First-principles data

At the r2SCAN+rVV10 level, orthorhombic V$_4$FeMo$_3$ (Fmmm, No. 69) shows a density of states N(E) averaged over approximately E$_F$ ± 0.2 eV of 0.668 states/eV per atom.

According to HSE06 hybrid DFT, rhombohedral SrTaN$_2$ (R-3m, No. 166) has a lowest Γ-point phonon frequency excluding acoustic modes (imaginary reported as negative) of 111.9 cm⁻¹.

According to HSE06 hybrid DFT, orthorhombic NbCo$_2$B$_2$ (Fmmm, No. 69) has a calculated energy band gap of 0.00 eV.

According to DFT-LDA, BaCuIn (P-6m2) has a C$_{13}$ of 34.41 GPa, a C$_{33}$ of 47.25 GPa, a C$_{44}$ of 18.46 GPa, a VRH Poisson's ratio of 0.363, a longitudinal wave speed c$_L$ in a polycrystal of 3.138 km s⁻¹ and a polycrystalline shear wave velocity of 1.454 km s⁻¹.

According to SevenNet-l3i5 (machine-learned potential), tetragonal TiGeO$_4$ (I-4m2, No. 119) (biaxially strained by -3.6% in the (110) plane) has an energy difference ΔE with respect to the unstrained lattice of 22.00 meV/atom and a mean biaxial stress (tension positive) of -8.791 GPa.

According to DD-r2SCANH, trigonal Ca$_3$S$_2$Te (P-3m1, No. 164) has a calculated smallest direct gap of 3.462 eV.

At the MACE-MPA-0 (machine-learned potential) level, tetragonal SrCu$_2$SiSe$_4$ (I-42m, No. 121) shows a lowest Γ-point phonon frequency excluding acoustic modes (imaginary reported as negative) of 27.97 cm⁻¹.

According to r2SCANh, hexagonal AuCuSc$_2$O$_4$ (P-6m2, No. 187) (pressurized to 4 GPa) has a calculated smallest direct gap of 3.239 eV.